r2SCAN meta-GGA gives NiRuIn2 (P4/mmm) a CIELAB lightness of 74, a CIE 1976 a* coordinate of 0.00, a CIELAB b* of 5 and a colour coordinate C* (CIELAB) of 5.

r2SCAN meta-GGA gives Mo5W7 (No. 65) a NN Mo–Mo separation of 2.73 Å, a minimum tungsten–molybdenum bond distance d_min of 2.74 Å and a NN W–W separation of 2.74 Å.

r2SCAN meta-GGA gives Na3O3PSe (No. 161) an E_f of -2.03 eV/atom.

r2SCAN+rVV10 gives C6H5Br3Se (C2/c) a per-atom electron population of the occupied C(2p) states of 3.1, a per-atom electron population of the occupied H(1s) states of 0.7, a band center ε_1s − E_VBM of occupied H states of -5.57 eV, a per-atom electron population of the occupied Se(4p) states of 3.4, a per-atom electron population of the occupied Br(4p) states of 5.2 and a band center ε_4p − E_VBM of occupied Br states of -1.84 eV.

r2SCAN+U gives CoCuMnO4 (No. 91) a spontaneous magnetization of 0.51 T.

r2SCAN meta-GGA predicts that CsCmW2O8 (C2/c) has a principal component of the electric field gradient at the cesium site of 4.15 ×10²¹ V/m², an asymmetry parameter η of the Cs EFG tensor of 0.62, a magnitude of e²qQ/h at the Cs site of 0.344 MHz, a max. NQR freq. (Cs) of 0.071 MHz, a principal component of the electric field gradient at the tungsten site of 31.0 ×10²¹ V/m² and an asymmetry parameter η of the W EFG tensor of 0.66.

r2SCAN+U+rVV10 predicts that Cl4MnNaTl (No. 11) has a minimum manganese–chlorine bond distance d_min of 2.34 Å, a minimum sodium–chlorine bond distance d_min of 2.77 Å and a minimum thallium–chlorine bond distance d_min of 3.05 Å.

r2SCAN meta-GGA gives CeGd3N4 (No. 13) a net magnetic moment μ of 0.00 μ_B/atom.

r2SCAN meta-GGA predicts that CaMg4 (No. 71) has a 450 nm reflectance of 79 %, a 550 nm reflectance of 81 %, a 633 nm reflectance of 79 % and a 650 nm reflectance of 78 %.

HSE06 hybrid DFT predicts that AgLaTe2 (No. 113) has a calculated smallest valence-to-conduction band separation at the same k-point of 1.64 eV, a calculated fundamental gap including spin–orbit effects of 1.63 eV and a calculated lowest direct bandgap including spin-orbit interaction of 1.63 eV.

r2SCAN meta-GGA gives AsMgNi (No. 62) a worst-axis ρ0λ of 37.9 ×10⁻¹⁶ Ω m².

r2SCAN+rVV10 predicts that GeH2I2 (C2/m) has a per-atom electron population of the occupied Ge(4s) states of 2.0, a band center ε_4s − E_VBM of occupied Ge states of -6.43 eV, a per-atom electron population of the occupied Ge(4p) states of 1.9, a per-atom electron population of the occupied H(1s) states of 1.0, a band center ε_1s − E_VBM of occupied H states of -4.97 eV and a per-atom electron population of the occupied I(5p) states of 5.1.

r2SCAN shifted to the HSE06 gap+SOC gives MgTiPd2Bi2 (I-42d) a calculated excess of the optical onset over the energy gap of 0.05 eV, a direct optical absorption onset E_onset at 10 μm⁻¹ of 0.70 eV, an α at 589 nm (direct transitions only) of 50 per μm and a photovoltaic efficiency limit of a 0.5 μm film from direct optical transitions of 3.2 %.

r2SCAN meta-GGA predicts that CeMg2Ag4 (I4/mmm) has a net magnetic moment μ of 0.00 μ_B/atom.

r2SCAN+rVV10 gives BaUTe4 (C2/m) a Ba 5d projected DOS at the Fermi level (states/eV per Ba atom) of 0.040, a U 6d projected DOS at the Fermi level (states/eV per U atom) of 0.065, a U 5f projected DOS at the Fermi level (states/eV per U atom) of 1.88, a Te 5s projected DOS at the Fermi level (states/eV per Te atom) of 0.008 and a Te 5p projected DOS at the Fermi level (states/eV per Te atom) of 0.15.

r2SCAN meta-GGA predicts that Ti2VZr (No. 123) has a largest magnetic moment from the spin density integrated over an atomic sphere of 2.18 Bohr magnetons.

r2SCAN meta-GGA gives MgO8RbRu2 (No. 147) a magnetic moment at the Ru site of 0.59 Bohr magnetons.

r2SCAN meta-GGA gives MgAu5Zn (P4/mmm) an average net Bader charge per Mg atom of 1.65 e, an average net Bader charge per Au atom of -0.45 e and an average net Bader charge per Zn atom of 0.61 e.

r2SCAN meta-GGA predicts that L12 LuAl3 (Pm-3m) has an average net Bader charge per Lu atom of 1.15 e and an average net Bader charge per Al atom of -0.38 e.

r2SCAN meta-GGA predicts that Mg2HfRh4Ga (P4/mmm) has a plasma energy of 4.12 eV, a root-mean-square Fermi velocity of 6.68 ×10⁵ m/s, a ρ0λ product of 22.4 ×10⁻¹⁶ Ω m², a minimum plasma frequency of 3.97 eV, a maximum plasma frequency of 4.41 eV and a product of resistivity and electron mean free path along the most favourable axis of 19.5 ×10⁻¹⁶ Ω m².

r2SCAN meta-GGA predicts that Fe8InTa3 (No. 156) has a principal component of the electric field gradient at the indium site of 1.17 ×10²¹ V/m², an asymmetry parameter η of the In EFG tensor of 0.00, a magnitude of e²qQ/h at the In site of 21.8 MHz and a max. NQR freq. (In) of 3.64 MHz.

r2SCAN meta-GGA gives Cu2MgTi (No. 123) a worst-axis ρ0λ of 17.0 ×10⁻¹⁶ Ω m².

r2SCAN meta-GGA gives FeMn3Si4Y2 (No. 115) an incompressibility of 97 GPa.

HSE06 hybrid DFT predicts that BrHPaS (No. 160) has a max abs(m) in Pa atomic spheres of 0.76 Bohr magnetons.

r2SCAN meta-GGA gives Ti5TaOs4 (P4/mmm) a mean Bader atomic volume of titanium of 9.1 Å^3, a mean Bader atomic volume of tantalum of 21.8 Å^3 and a mean Bader atomic volume of osmium of 21.1 Å^3.

r2SCAN meta-GGA gives InNbNiSe3 (No. 11) a solar absorptance of an opaque sample of 60 %, a luminous transmittance T_lum for a 10 nm thin film of 29 %, a width of the photon-energy range with hyperbolic dispersion of 0.00 eV and a mean imaginary dielectric constant ε₂ due to interband transitions at wavelengths of 800 to 2500 nm of 8.7.

HSE06 hybrid DFT gives CLi3NiO7P (No. 11) a max abs(m) in Ni atomic spheres of 1.72 Bohr magnetons.

r2SCAN+rVV10 predicts that C6H5NS4 (No. 14) has an electron effective mass at 3° from the a axis of 2.6 m_0 and a me* at 3° from the ab-plane normal of 34 m_0.

r2SCAN+U predicts that As2CrMgO7 (No. 14) has an electron density-of-states effective mass of 0.46 m_0, a Nc at room temperature of 7.8e+18 cm⁻³, an energy separation to the next conduction band of the same spin of 0.83 eV, a hole effective mass of 38 m_0, an effective hole mass for density of states calculations of 18 m_0 and a Nv at room temperature of 1.8e+21 cm⁻³.

r2SCAN meta-GGA predicts that NaCuPaSe4 (P21/m) has a magnitude of e²qQ/h at the Cu site of 23.1 MHz and a max. NQR freq. (Cu) of 12.1 MHz.

r2SCAN+SOC predicts that Fe14VZn (No. 65) has a magnetic anisotropy energy density of 0.28 MJ/m³, a magnetic anisotropy ΔE of 0.022 meV per magnetic atom, an anisotropy field of 0.34 T, a magnetic hardness parameter κ of 0.29, a theoretical maximum energy product of 465 kJ/m³ and a μ₀M_spin of 2.06 T.

r2SCAN meta-GGA predicts that BaGe2Mg (No. 62) has a real dielectric function ε1(633 nm) of 12 and an ε″(633 nm) of 12.